{"compound": "Ca2MgO3", "space_group": "Immm, No. 71", "system": "(001) surface, d_slab = 4.9 Å", "method": "HSE06", "electron affinity χ [eV]": 1.31}
{"compound": "AuCoS2", "space_group": "P2/c", "system": "(010) surface, 6.6 Å film", "method": "r2SCAN+rVV10", "γ_surf [J m⁻²]": 0.92}
{"compound": "NiRu4", "space_group": "Immm, No. 71", "system": "(001) surface, d_slab = 6.5 Å", "method": "r2SCAN", "γ_surf [J m⁻²]": 2.81}
{"compound": "FeRu3Al12", "space_group": "Amm2", "method": "B1WC", "median of the energy distribution of optical transitions [eV]": 3.749}
{"compound": "AgPt2Y5", "space_group": "Fmmm, No. 69", "system": "Ir-on-Pt substitution, on 1 of 8 sublattice sites", "method": "HSE06", "energy of substitution [eV]": 0.60}
{"compound": "Ag4Al3GaTe8", "space_group": "P1, No. 1", "method": "HSE06", "ΔH_mix relative to AgGaTe2 (P21/c) and AgAlTe2 (P21/c) [meV/atom]": 0.505}
{"compound": "CoNb2", "space_group": "I4/mcm, No. 140", "system": "(101) surface, d_slab = 9.6 Å", "method": "HISS+SOC", "WF [eV]": 4.01}
{"compound": "Ba3CaMg", "space_group": "Cmcm, No. 63", "system": "(001) surface, d_slab = 9.3 Å", "method": "SCAN+rVV10", "WF [eV]": 2.57}
{"compound": "Al4Ge2La2Rh", "space_group": "C2/m, No. 12", "system": "neutral Ge vacancy, supercell of 36 atoms", "method": "HSE06", "density of states N(E) averaged over approximately E_F ± 0.4 eV [states/eV per atom]": 0.354}
{"compound": "Al2Ga2LaY", "space_group": "P-3m1, No. 164", "system": "neutral Al vacancy, supercell of 24 atoms", "method": "PBEsol", "density of states N(E) averaged over approximately E_F ± 0.4 eV [states/eV per atom]": 0.679}
{"compound": "CoFeNi", "system": "(001) film, ~11 Å thick, indexed on the ordered crystal's axes, outermost Fe replaced by Al", "method": "HISS", "remark": "doubtful: the cells may be in different spin or electronic states, so their differences needn't come from the stated change", "density of states N(E) averaged over approximately E_F ± 0.2 eV [states/eV per atom]": 0.196, "DOS spin polarization near E_F [%]": 37.94}
{"compound": "La2CoPtGe4", "space_group": "Amm2", "system": "(010) surface, 8.6 Å film", "method": "r2SCAN", "γ_surf [J m⁻²]": 1.27}
{"compound": "N3NbTi2", "space_group": "Immm, No. 71", "system": "W-on-Ti substitution, 25% W-doped, under -2% (010) epitaxial strain", "method": "PBEsol", "density of states N(E) averaged over approximately E_F ± 0.4 eV [states/eV per atom]": 0.379}
{"compound": "NiVO4", "space_group": "C2/m", "system": "(001) surface, 12.0 Å film", "method": "HSE06", "remark": "doubtful", "electron affinity χ [eV]": 6.78}
{"compound": "FeNbTi2", "space_group": "Cmmm, No. 65", "method": "PBEsol", "cell volume per atom [Å³/atom]": 14.7}
{"compound": "B4Ca2NiRh4", "space_group": "Fmmm, No. 69", "method": "r2SCAN", "density of states N(E) averaged over approximately E_F ± 0.4 eV [states/eV per atom]": 0.171}